crystal  symmetry  case  functional  remark  result  expt.
ScAuTe2  R-3m  -  r²SCAN  -  calculated direct band gap 1.023 eV  -
ferroelectric lithium metaniobate  R3c, no. 161  -1.2% uniaxial strain along [0001]  DD-r2SCANH  -  calculated direct band gap 5.787 eV  unstrained LiNbO3 (R3c): smallest direct gap 4.3 eV (single crystal, 298 K, direct transition)
Ca<sub>2</sub>Sr<sub>2</sub>P<sub>2</sub>S  I4/mmm, no. 139  -  HSE06  -  calculated direct band gap 1.632 eV  -
Al4PAs2Sb  I-42m  +3% uniaxial strain along [100], other dimensions held  LDA  -  calculated direct band gap 1.016 eV  -
lead tetroxide  Pbam, no. 55  +1.5% biaxial strain in the (100) plane, other dimensions held  r²SCAN  -  calculated direct band gap 1.837 eV  -
HgPbSnO<sub>2</sub>Cl<sub>2</sub>  Cm, no. 8  -  DD-r2SCANH  -  calculated direct band gap 3.615 eV  -
Sn<sub>2</sub>SiSe<sub>6</sub>  R-3, no. 148  on the lattice of Sn2GeSe6  rVV10  doubtful: the gap is so narrow that the bands may be crossed or inverted  calculated direct band gap 0.335 eV  -
HfCaNa<sub>2</sub>Te<sub>4</sub>  P2/m, no. 10  at 8 GPa  revM11  -  calculated direct band gap 4.799 eV  -
LaHF<sub>2</sub>  R3m, no. 160  -  M08-SO  -  calculated direct band gap 8.621 eV  -
ordered Sn<sub>0.25</sub>Si<sub>0.75</sub>  P-4m2, no. 115  -1.5% uniaxial strain along [100]  revM11  -  calculated direct band gap 4.782 eV  -
AgMg2AlO4  I-42m  -  HSE06  -  calculated direct band gap 3.546 eV; hole effective mass (harmonic mean over directions) 1.815 m0  -
BeCa<sub>2</sub>N<sub>2</sub>  I4/mmm, no. 139  -  r²SCAN  -  calculated direct band gap 1.505 eV  -
dilithium oxide  P4<sub>2</sub>/mnm, no. 136  -0.75% uniaxial strain along [100]  HSE06  -  calculated direct band gap 5.196 eV  -
HgAgFrS<sub>2</sub>  I-4m2, no. 119  -  HSE12s  -  calculated direct band gap 1.268 eV  -
Ga<sub>3</sub>B<sub>2</sub>As<sub>5</sub>  I-4m2, no. 119  on the lattice of Al3B2As5  HSE06  -  calculated direct band gap 1.003 eV  -
SrAg2Te2  I4/mmm  -  vdW-DF3-opt2  -  calculated direct band gap 0.462 eV  -